H-passivated Si(110), reaction GeH3SiH3(g) + H* → GeH3* + SiH4(g) (exchange with a surface group; the molecule's Ge atom gives one of its own H atoms to the leaving group, and takes the surface's) at a surface Si atom, cell area 1.25 nm² / HSE06-D3(BJ)//r2SCAN+rVV10 (remark: not checked against measurements) / adsorption energy before reaction (negative if bound): -0.34 eV / reaction energy (from the separated reactants to the separated products): -0.31 eV / reaction energy (from the separated reactants to the adsorbed products, before desorption): -0.54 eV / desorption energy of the gaseous product: 0.22 eV
hydrogen-terminated germanium (110) with one Ge-H bond per top-layer atom, etch step (*Ge)(*GeH)2Ge(NH2) + HF(g) → (*Ge)(*GeH)GeF(NH2) + *GeH2 (HF breaking the Ge-Ge chain bond), cell area 1.36 nm² / RPBE//r2SCAN+rVV10 (remark: not checked against measurements) / adsorption energy before reaction (negative if bound): -0.42 eV / reaction energy (from the separated reactants to the product): 1.28 eV / reaction energy (from the separated reactants to the product, at the best site found): 1.11 eV
clean InN(10-10), reaction GaCl3(g) → GaCl2* + Cl* (dissociative adsorption; GaCl2 goes to the N atom and Cl to the In atom) at two bonded surface atoms (bare In and bare N), 1.61 nm² cell / r2SCAN+rVV10 (remark: not checked against measurements) / adsorption energy before reaction (negative if bound): -3.61 eV / reaction energy (from the separated reactants to the product, at the best site found): -0.80 eV
SiO2(101) surface (α-cristobalite) bearing 4.9 OH/nm² as single silanols, reaction O-SbBr2* + H2O → O-SbBr(OH)* + HBr (co-reactant's ligand exchange; following O-H* + SbBr3 → O-SbBr2* + HBr; the grafted Sb is bonded to one O of the surface), 1.63 nm² supercell / r2SCAN+rVV10 (remark: not checked against measurements) / adsorption energy before reaction (negative if bound): -0.76 eV / reaction energy (from the separated reactants to the separated products): 0.52 eV / reaction energy (from the separated reactants to the adsorbed products, before desorption): 0.16 eV / desorption energy of the gaseous product: 0.36 eV
clean Ru(0001), reaction RuO4 → RuO3* + O* (dissociative adsorption), 1.01 nm² supercell / r2SCAN+rVV10 (remark: not checked against measurements) / adsorption energy before reaction (negative if bound): -4.76 eV
unpassivated clean InSb(110) surface, reaction Si2H6(g) → SiH3* + SiH3* (dissociative adsorption; SiH3 goes to the In atom and SiH3 to the Sb atom) at two bonded surface atoms (bare In and bare Sb), 1.80 nm² supercell / ωB97M-V//r2SCAN+rVV10 (remark: not checked against measurements) / adsorption energy before reaction (negative if bound): -0.61 eV / reaction energy (from the separated reactants to the product): -0.82 eV
(11-20)-oriented GaN surface, otherwise free of adsorbates, reaction NH3(g) + Cl* → NH2* + HCl(g) (exchange with a surface group; the molecule's H atom bonds to the surface group's Cl atom, and the rest of the molecule stays on the surface) at a surface Ga atom, H on an adjacent N atom, 1.14 nm² surface cell / HSE06-D3(BJ)//r2SCAN+rVV10 (remark: not checked against measurements) / adsorption energy before reaction (negative if bound): -1.95 eV / reaction energy (from the separated reactants to the separated products): 1.01 eV
(110) facet of CuCl, ligand transfer Cl* + Si(CH3)3(NMe2) → NMe2* + SiCl(CH3)3, which hands NMe2 to a top Cu atom (originally bonded to 3 Cl), 1.60 nm² supercell / rev-vdW-DF2//r2SCAN+rVV10 (remark: not checked against measurements; the whole slab distorted, so it may not be the real surface) / adsorption energy before reaction (negative if bound): -0.78 eV / reaction energy (from the separated reactants to the adsorbed products, before desorption): 0.24 eV / reaction energy (from the separated reactants to the separated products, in the surface's lowest form found): 0.09 eV
hydroxylated Al2O3(0001) of the α phase, with 15.3 bridging OH groups per nm², reaction O-H* + Mg(EtCp)2 → O-Mg(EtCp)* + EtCpH (first ligand exchange), cell area 1.37 nm² / HSE06-D3(BJ)//r2SCAN+rVV10 (remark: not checked against measurements; a ligand has slipped in that state) / adsorption energy before reaction (negative if bound): -2.01 eV
unpassivated clean InAs(110) surface, reaction Zn(CH3)2(g) → ZnCH3* + CH3* (dissociative adsorption; ZnCH3 goes to the As atom and CH3 to the In atom) at two bonded surface atoms (bare In and bare As), 1.57 nm² supercell / r2SCAN+rVV10 (remark: not checked against measurements) / adsorption energy before reaction (negative if bound): -0.84 eV / reaction energy (from the separated reactants to the product): -1.10 eV
NH2/NH-terminated β-Si3N4(0001) (6.0 NH2/nm², 6.0 NH/nm²), etch step (*N)2SiF2 + CHF3(g) → (*N)SiF3 + *N(CHF2) (CHF3 breaking the Si-N back bond; once the site has reacted with 1 HF; the site also has a dative bond to *NH2), cell area 1.50 nm² / RPBE//r2SCAN+rVV10 (remark: not checked against measurements) / adsorption energy before reaction (negative if bound): -0.04 eV / reaction energy (from the separated reactants to the product): 1.65 eV
amorphous HfO2 with 6.7 F per nm², ligand transfer F* + GaCl3 → Cl* + GaFCl2, which hands Cl to a top Hf atom (originally bonded to 5 F and 1 O), 1.19 nm² cell / RPBE//r2SCAN+rVV10 (remark: not checked against measurements; one patch of a glass that a learned potential made; the surface is metastable, as it has a lower form) / adsorption energy before reaction (negative if bound): -0.27 eV / reaction energy (from the separated reactants to the separated products): 0.63 eV / reaction energy (from the separated reactants to the adsorbed products, before desorption): 0.11 eV / desorption energy of the gaseous product: 0.52 eV
H-terminated 4H-SiC(0001) (one H per surface Si atom), etch step (*C)Si(OH)3 + H2O(g) → *CH + Si(OH)4(g) (H2O breaking the last Si-C back bond; once the site has reacted with 2 H2O), cell area 0.98 nm² / r2SCAN+rVV10 (remark: not checked against measurements; on the hexagonally stacked one of this polytype's two terraces) / adsorption energy before reaction (negative if bound): -0.58 eV
TiN(111) where the next N layer is entirely NH, reaction N-H* + Hf(NEtMe)4 → N-Hf(NEtMe)3* + HNEtMe (first ligand exchange), 0.93 nm² supercell / rev-vdW-DF2//r2SCAN+rVV10 (remark: not checked against measurements) / adsorption energy before reaction (negative if bound): -1.04 eV / reaction energy (from the separated reactants to the separated products): -0.62 eV / reaction energy (from the separated reactants to the separated products, at the best site found): -1.41 eV / reaction energy (from the separated reactants to the adsorbed products, before desorption): 0.05 eV
clean Ta(110), reaction ZnEt2 → ZnEt* + Et* (dissociative adsorption), 1.23 nm² supercell / RPBE//r2SCAN+rVV10 (remark: not checked against measurements) / adsorption energy before reaction (negative if bound): -0.56 eV / reaction energy (from the separated reactants to the product): -1.53 eV / reaction energy (from the separated reactants to the product, at the best site found): -1.58 eV
clean GaAs(110), reaction Ga(CH3)3(g) → Ga(CH3)2* + CH3* (dissociative adsorption; Ga(CH3)2 goes to the Sb atom and CH3 to the Ga atom) at two bonded surface atoms (bare Ga and bare Sb), 1.35 nm² cell / r2SCAN+rVV10 (remark: not checked against measurements) / adsorption energy before reaction (negative if bound): -0.87 eV / reaction energy (from the separated reactants to the product): -1.20 eV